DFT results

polar Pca2₁ Hf₀.₅Zr₀.₅O₂ with cation-site fractions of 12.5% Sc and 6.25% W, at zero stress, single quasirandom Hf₁₃Zr₁₃Sc₄W₂O₆₄ supercell without domain walls, tensor axes: 1 long axis, 3 along P (P = 0 in fluorite) / LDA (remark: not checked against measurements) / piezoelectric stress coefficient e33: -1.77 C/m² / piezoelectric stress coefficient e31: -1.74 C/m² / piezoelectric stress coefficient e32: -1.70 C/m² / piezoelectric stress coefficient e15: -0.29 C/m² / piezoelectric stress coefficient e24: 0.71 C/m²
polar o-Hf₀.₇₅Zr₀.₂₅O₂ with 6.25% of the cations replaced by Al and 1.56% of the O sites left vacant as compensation, at zero stress, single quasirandom Hf₂₃Zr₇Al₂O₆₃ supercell without domain walls, tensor axes: 1 long axis, 3 along P (P = 0 in fluorite) / r²SCAN (remark: not checked against measurements) / piezoelectric stress coefficient e33: -1.20 C/m² / piezoelectric stress coefficient e31: -1.92 C/m² / piezoelectric stress coefficient e32: -1.49 C/m² / piezoelectric stress coefficient e15: -0.34 C/m² / piezoelectric stress coefficient e24: 0.88 C/m²
polar o-HfO₂ with 6.25% of the cations replaced by Lu and 1.56% of the O sites left vacant as compensation, (111) layer strained biaxially by 0%, random alloy modelled by a single Hf₃₀Lu₂O₆₃ SQS, no domain walls, long axis as 1 and polarization direction as 3, fluorite taken as the nonpolar reference / LDA (remark: not checked against measurements) / piezoelectric stress coefficient e33: -1.28 C/m² / piezoelectric stress coefficient e31: -1.02 C/m² / piezoelectric stress coefficient e32: -1.25 C/m² / piezoelectric stress coefficient e15: -0.10 C/m² / piezoelectric stress coefficient e24: 0.70 C/m²
wurtzite GaN with 16.7% Be and 16.7% Ge on the cation sublattice, fully relaxed, single Ga₃₂Be₈Ge₈N₄₈ SQS, single domain / PBEsol (remark: not checked against measurements) / piezoelectric stress coefficient e33: 0.61 C/m² / piezoelectric stress coefficient e31: -0.33 C/m² / piezoelectric stress coefficient e15: -0.22 C/m² / effective piezoelectric stress coefficient e31,f of a clamped film: -0.47 C/m²
polar orthorhombic (Pca21) HfO2 with Mg on 3.12% of the cation sites and Ta on 6.25% of the cation sites, stress-free, one quasi-random Hf29Ta2MgO64 cell, single domain, axis 1 the long one and 3 along the polarization as counted from fluorite / HSE06 (remark: not checked against measurements) / piezoelectric stress coefficient e33: -1.33 C/m² / piezoelectric stress coefficient e31: -2.08 C/m² / piezoelectric stress coefficient e32: -1.45 C/m² / piezoelectric stress coefficient e15: -0.35 C/m² / piezoelectric stress coefficient e24: 0.53 C/m²
polar orthorhombic (Pca21) Hf0.5Zr0.5O2 with La on 6.25% of the cation sites and H on 3.12% of the anion sites, stress-free, one quasi-random Hf15Zr15La2O62H2 cell, single domain, axis 1 the long one and 3 along the polarization as counted from fluorite / r²SCAN (remark: not checked against measurements) / piezoelectric stress coefficient e33: -1.41 C/m² / piezoelectric stress coefficient e31: -1.88 C/m² / piezoelectric stress coefficient e32: -1.61 C/m² / piezoelectric stress coefficient e15: -0.32 C/m² / piezoelectric stress coefficient e24: 0.59 C/m²
polar orthorhombic (space group No. 29) ZrO₂ co-substituted with La (6.25% of cation sites) and Sc (6.25% of cation sites) plus compensating O-site vacancies (3.12% of O sites), at zero stress, single quasirandom Zr₂₈La₂Sc₂O₆₂ supercell without domain walls, tensor axes: 1 long axis, 3 along P (P = 0 in fluorite) / LDA (remark: not checked against measurements; a more distorted form of the stress-free polar phase is lower) / piezoelectric stress coefficient e33: -1.50 C/m² / piezoelectric stress coefficient e31: -0.27 C/m² / piezoelectric stress coefficient e32: -1.45 C/m² / piezoelectric stress coefficient e15: 0.04 C/m² / piezoelectric stress coefficient e24: 0.77 C/m²
wurtzite ZnO with Sn on 2.08% of the cation sites and compensating vacancies on 2.08% of the cation sites, stress-free, one quasi-random Zn46SnO48 cell, single domain / r²SCAN (remark: not checked against measurements) / piezoelectric stress coefficient e33: 1.41 C/m² / piezoelectric stress coefficient e31: -0.53 C/m² / piezoelectric stress coefficient e15: -0.46 C/m² / effective piezoelectric stress coefficient e31,f of a clamped film: -1.29 C/m²
wurtzite GaN with 25% Sr and 25% Ti on the cation sublattice, fully relaxed, single Ga₂₄Sr₁₂Ti₁₂N₄₈ SQS, single domain / LDA (remark: not checked against measurements) / piezoelectric stress coefficient e33: 1.33 C/m² / piezoelectric stress coefficient e31: -0.36 C/m² / piezoelectric stress coefficient e15: -0.30 C/m² / effective piezoelectric stress coefficient e31,f of a clamped film: -1.05 C/m²
Si-alloyed polar Pca2₁ Hf₀.₇₅Zr₀.₂₅O₂ with Si on 6.25% of cation sites, at zero stress, single quasirandom Hf₂₃Zr₇Si₂O₆₄ supercell without domain walls, tensor axes: 1 long axis, 3 along P (P = 0 in fluorite) / PBEsol (remark: not checked against measurements) / piezoelectric stress coefficient e33: -1.96 C/m² / piezoelectric stress coefficient e31: -2.41 C/m² / piezoelectric stress coefficient e32: -1.61 C/m² / piezoelectric stress coefficient e15: -0.57 C/m² / piezoelectric stress coefficient e24: 0.89 C/m²
wurtzite ZnO with 8.33% Li and 8.33% Y on the cation sublattice, fully relaxed, single Zn₄₀Li₄Y₄O₄₈ SQS, single domain / r²SCAN (remark: not checked against measurements) / piezoelectric stress coefficient e33: 1.61 C/m² / piezoelectric stress coefficient e31: -0.76 C/m² / piezoelectric stress coefficient e15: -0.51 C/m² / effective piezoelectric stress coefficient e31,f of a clamped film: -1.75 C/m²
polar orthorhombic (Pca21) ZrO2 with Sr on 3.12% of the cation sites and Nb on 6.25% of the cation sites, stress-free, one quasi-random Zr29Nb2SrO64 cell, single domain, axis 1 the long one and 3 along the polarization as counted from fluorite / LDA (remark: not checked against measurements) / piezoelectric stress coefficient e33: -1.80 C/m² / piezoelectric stress coefficient e31: -1.37 C/m² / piezoelectric stress coefficient e32: -1.73 C/m² / piezoelectric stress coefficient e15: -0.17 C/m² / piezoelectric stress coefficient e24: 0.84 C/m²
o-HfO₂ (Pca2_1) anion-doped with S on 6.25% of the anion sublattice, stress-free Hf₃₂O₆₀S₄ cell, monodomain, 1 = long axis, 3 = polarization direction with fluorite as the nonpolar reference / PBEsol (remark: not checked against measurements) / piezoelectric stress coefficient e33: -1.68 C/m² / piezoelectric stress coefficient e31: -1.11 C/m² / piezoelectric stress coefficient e32: -1.68 C/m² / piezoelectric stress coefficient e15: -0.26 C/m² / piezoelectric stress coefficient e24: 0.54 C/m²
wurtzite-type ZnO containing Ce at 2.08% of cation sites and charge-balancing cation vacancies at 2.08% of cation sites, fully relaxed, single Zn₄₆CeO₄₈ SQS, single domain / LDA (remark: not checked against measurements) / piezoelectric stress coefficient e33: 1.39 C/m² / piezoelectric stress coefficient e31: -0.51 C/m² / piezoelectric stress coefficient e15: -0.37 C/m² / effective piezoelectric stress coefficient e31,f of a clamped film: -1.18 C/m²
wurtzite GaN with Ca on 12.5% of the cation sites and Ge on 12.5% of the cation sites, stress-free, one quasi-random Ga36Ca6Ge6N48 cell, single domain / LDA (remark: not checked against measurements) / piezoelectric stress coefficient e33: 0.93 C/m² / piezoelectric stress coefficient e31: -0.43 C/m² / piezoelectric stress coefficient e15: -0.34 C/m² / effective piezoelectric stress coefficient e31,f of a clamped film: -0.74 C/m²
polar orthorhombic (Pca21) ZrO2 with Al on 12.5% of the cation sites and compensating vacancies on 3.12% of the O sites, with the dopants clustered on neighbouring sites, stress-free, Zr28Al4O62 cell, single domain, axis 1 the long one and 3 along the polarization as counted from fluorite / LDA (remark: not checked against measurements) / piezoelectric stress coefficient e33: -2.50 C/m² / piezoelectric stress coefficient e31: -1.07 C/m² / piezoelectric stress coefficient e32: -2.24 C/m² / piezoelectric stress coefficient e15: -0.04 C/m² / piezoelectric stress coefficient e24: 0.63 C/m²
polar o-HfO₂ with 12.5% of the cations replaced by Gd and 3.12% of the O sites left vacant as compensation, (111) layer strained biaxially by 0%, random alloy modelled by a single Hf₂₈Gd₄O₆₂ SQS, no domain walls, long axis as 1 and polarization direction as 3, fluorite taken as the nonpolar reference / r²SCAN (remark: not checked against measurements) / piezoelectric stress coefficient e33: -0.72 C/m² / piezoelectric stress coefficient e31: -0.71 C/m² / piezoelectric stress coefficient e32: -1.03 C/m² / piezoelectric stress coefficient e15: 0.07 C/m² / piezoelectric stress coefficient e24: 0.63 C/m²
polar orthorhombic (Pca21) Hf0.5Zr0.5O2 with La on 12.5% of the cation sites, Ti on 6.25% of the cation sites and compensating vacancies on 3.12% of the O sites, stress-free, one quasi-random Hf13Zr13La4Ti2O62 cell, single domain, axis 1 the long one and 3 along the polarization as counted from fluorite / HSE06 (remark: not checked against measurements; functionals disagree widely) / piezoelectric stress coefficient e33: -0.46 C/m²
wurtzite AlN with 25% Ca and 25% Sn on the cation sublattice, fully relaxed, single Al₂₄Ca₁₂Sn₁₂N₄₈ SQS, single domain / HSE06 (remark: not checked against measurements) / piezoelectric stress coefficient e33: 1.54 C/m² / piezoelectric stress coefficient e31: -0.60 C/m² / piezoelectric stress coefficient e15: -0.36 C/m² / effective piezoelectric stress coefficient e31,f of a clamped film: -1.28 C/m²
polar Pca2₁ Hf₀.₅Zr₀.₅O₂ with cation-site fractions of 3.12% Ca and 6.25% Ta, at zero stress, single quasirandom Zr₁₅Hf₁₄Ta₂CaO₆₄ supercell without domain walls, tensor axes: 1 long axis, 3 along P (P = 0 in fluorite) / r²SCAN (remark: not checked against measurements) / piezoelectric stress coefficient e33: -1.33 C/m² / piezoelectric stress coefficient e31: -1.97 C/m² / piezoelectric stress coefficient e32: -1.65 C/m² / piezoelectric stress coefficient e15: -0.28 C/m² / piezoelectric stress coefficient e24: 0.73 C/m²
polar orthorhombic (Pca21) ZrO2 with Ca on 3.12% of the cation sites and W on 3.12% of the cation sites, stress-free, one quasi-random Zr30CaWO64 cell, single domain, axis 1 the long one and 3 along the polarization as counted from fluorite / r²SCAN+rVV10 (remark: not checked against measurements) / piezoelectric stress coefficient e33: -1.76 C/m² / piezoelectric stress coefficient e31: -2.07 C/m² / piezoelectric stress coefficient e32: -1.96 C/m² / piezoelectric stress coefficient e15: -0.29 C/m² / piezoelectric stress coefficient e24: 0.74 C/m²
polar orthorhombic (Pca21) HfO2 with Tb on 18.8% of the cation sites and compensating vacancies on 4.69% of the O sites, stress-free, one quasi-random Hf26Tb6O61 cell, single domain, axis 1 the long one and 3 along the polarization as counted from fluorite / r²SCAN+rVV10 (remark: not checked against measurements; the polar phase is strongly distorted) / piezoelectric stress coefficient e33: -0.84 C/m² / piezoelectric stress coefficient e31: -0.03 C/m² / piezoelectric stress coefficient e32: -0.77 C/m² / piezoelectric stress coefficient e15: 0.26 C/m² / piezoelectric stress coefficient e24: 0.44 C/m²
polar orthorhombic (space group No. 29) Hf₀.₅Zr₀.₅O₂ co-substituted with Al (3.12% of cation sites) and Gd (3.12% of cation sites) plus compensating O-site vacancies (1.56% of O sites), at zero stress, single quasirandom Hf₁₅Zr₁₅AlGdO₆₃ supercell without domain walls, tensor axes: 1 long axis, 3 along P (P = 0 in fluorite) / HSE06 (remark: not checked against measurements) / piezoelectric stress coefficient e33: -1.38 C/m² / piezoelectric stress coefficient e31: -2.01 C/m² / piezoelectric stress coefficient e32: -1.51 C/m² / piezoelectric stress coefficient e15: -0.28 C/m² / piezoelectric stress coefficient e24: 0.66 C/m²
polar orthorhombic (Pca21) HfO2 with Ba on 3.12% of the cation sites and Mo on 3.12% of the cation sites, stress-free, one quasi-random Hf30BaMoO64 cell, single domain, axis 1 the long one and 3 along the polarization as counted from fluorite / HSE06 (remark: not checked against measurements; functionals disagree widely) / piezoelectric stress coefficient e33: -2.64 C/m²
ferroelectric Pca21-phase Hf₀.₅Zr₀.₅O₂ with uncompensated V_O (3.12% of O sites), (001) layer strained biaxially by -2%, random alloy modelled by a single Hf₁₆Zr₁₆O₆₂ SQS, no domain walls, long axis as 1 and polarization direction as 3, fluorite taken as the nonpolar reference / PBEsol (remark: not checked against measurements) / piezoelectric stress coefficient e33: -1.20 C/m² / piezoelectric stress coefficient e31: -0.80 C/m² / piezoelectric stress coefficient e32: -1.58 C/m² / piezoelectric stress coefficient e15: -0.04 C/m² / piezoelectric stress coefficient e24: 0.87 C/m²
polar o-HfO₂ with 12.5% of the cations replaced by Y and 3.12% of the O sites left vacant as compensation, (111) layer strained biaxially by -2%, random alloy modelled by a single Hf₂₈Y₄O₆₂ SQS, no domain walls, long axis as 1 and polarization direction as 3, fluorite taken as the nonpolar reference / r²SCAN (remark: not checked against measurements) / piezoelectric stress coefficient e33: -0.90 C/m² / piezoelectric stress coefficient e31: -0.47 C/m² / piezoelectric stress coefficient e32: -0.97 C/m² / piezoelectric stress coefficient e15: 0.14 C/m² / piezoelectric stress coefficient e24: 0.66 C/m²